First-principles data

rev-vdW-DF2 gives the reaction Ti(CH3)Cl3* → Ti(CH3)Cl2* + Cl* on Si-terminated C54-TiSi2(111) precovered with 8.8 CH3 per nm² (1.36 nm² cell) (remark: the barrier may be too high, as the path starts above the reactants' lowest state; the surface itself rearranges; the layer rearranges into a higher form than its reference, and a lower one may exist; may include a further rebuilding of the surface) a Ti-Cl distance in the transition state (breaking bond) of 3.33 Å, a magnitude of the transition state's imaginary frequency (rigid slab) of 35 cm-1, a net Bader charge on the adsorbate in the transition state of -0.45 e and a zero-point correction to the forward barrier of 0.01 eV.